ordered Sc0.5In0.5N (space group P4/mmm), neutral vacant scandium site, 32-atom supercell, referenced to the pure elements by DFT (PBE) => E_form 8.47 eV
InAlN2 (space group I-42d), Hg substituting for Al, 1 in 10 by DFT (PBEsol) => net spin magnetic moment per cell 0.999 μ_B, largest local magnetic moment (spin contribution) 0.112 μ_B
HfTiS4 (space group Pc), (010) surface, 12.4 Å film by DFT (r2SCAN) => E_vac − E_CBM 5.23 eV
Rb2SbCl6(111) surface (space group Fm-3m), film thickness 11.7 Å by optB88-vdW (remark: doubtful: it includes the strain energy of another functional's geometry) => specific surface energy 0.19 J/m²
ordered Sr0.5Ca0.5CAs2 (space group Pmmm), lanthanum substituting for strontium, 1 of 4 replaced by DFT (LDA) => substitution energy E_sub -0.32 eV
ordered W0.5Mo0.5SeTe (space group P3m1), neutral molybdenum-on-tellurium antisite (next to 3 W), 24-atom supercell, referenced to the pure elements by DFT (PBE) (remark: doubtful: it includes the strain energy of another functional's geometry) => E_form 3.76 eV
ordered MgZnSi0.5Ge0.5O4 (space group Imm2) by DFT (PBEsol) => volume 9.9 Å^3/atom
ordered Ga1.5Al0.5NP (space group P3m1), carbon substituting for nitrogen (next to 1 Al and 3 Ga), 1 of 8 replaced by DFT (PBEsol) => density of states within about 0.4 eV of the Fermi energy 0.101 states/eV per atom